Formula	Space group	Case	Theory	Remark	Magnetization M [μ_B/atom]
wolframite-type NiMoO4	P2/c	-	DFT-r2SCAN	not the ground state	0.3
intermetallic CoCu7	Fmmm, No. 69	-	DFT-HSE06	-	0.0
cesium rhodium fluoride (CsRhF6)	R-3, No. 148	-	DFT-PBEsol	-	0.2
Cu1 O3 Si1	Pmma, No. 51	-	r²SCAN+D3(BJ)	not the ground state	0.2
Ti4NbCo	P4/mmm	+2.25% shear strain between [001] and [100]	DFT-r2SCAN	-	0.1
iron germanide (FeGe2)	I4/mcm, No. 140	(110) in-plane biaxial strain of +2.4%	PBEsol+SOC	-	0.4
intermetallic Ni2CuZn	C2/m, No. 12	using the Ir2CuZn cell parameters	AM05	-	0.0
intermetallic HfCo2Ag	P4/mmm, No. 123	using the HfCo2Cu cell parameters	DFT-HSE06	-	0.2